Calculated properties

chlorine-on-oxygen substitutional defect in InGaZnO4 (amorphous), at an O site originally bonded to Ga at 1.93 Å, Zn at 1.95 Å, Ga at 1.97 Å | HISS (remark: a learned potential made the glass; not checked against measurements; one site in one model; includes a lasting rearrangement of the glass) | Ec − ε(−1/+1) -0.69 eV